Computed values

We ran rMS-RPBEl on Cs2La2SSe3 [P3m1] (biaxial ε∥ = -0.75%, (0001) plane) and found that its atomic volume is 36.3 Å³ per atom.

We ran DFT-r2SCAN on cristobalite-type BAsO4 (biaxial ε∥ = +2.4%, (110) plane) and found that its unit-cell parameter c is 6.988 Å, its calculated density is 3.494 g/cc, its average distance from each atom to its closest neighbor is 1.512 Å, its minimum first-shell distance around O is 1.475 Å, its maximum first-shell O–neighbour separation r_max is 1.475 Å and its strain along the (110) plane normal is -1.569 %. Experiment gives unstrained BAsO4 (I-4) a density of 3.64 g/cm³. Experiment gives unstrained BAsO4 (tetragonal, I-4) a = 4.467, c = 6.79 Å.

We ran DD-RSH-CAM on K2AgOBr [P4/mmm] and found that its theoretical Eg is 4.05 eV.

We ran PET-OMat-S (machine-learned potential) on CaAlNi4 [F-43m] (in the unit cell of CaMgNi4) (remark: without LO-TO splitting) and found that its top zone-centre optical mode is 293 cm-1.

When Cs2TeCl4I2 [I4/mmm] (at 4.5 GPa) is calculated with DFT-r2SCAN, the static dielectric constant κ is 8.0.

When Sr2LaTaO6 [R-3] is calculated with DFT-PBEsol, the static dielectric constant κ is 42.2. Experiment gives Sr(La0.5Ta0.5)O3 (alloy, P21/c) a static permittivity of 27.1 (ceramic, at 8.4 GHz).

We ran DFT-r2SCAN on BaCoNiP2 [I-4m2] (remark: without LO-TO splitting) and found that its top zone-centre optical mode is 354 cm-1.

We ran mTASK on SnGeSe3 [P21/c] and found that its theoretical Eg is 1.55 eV.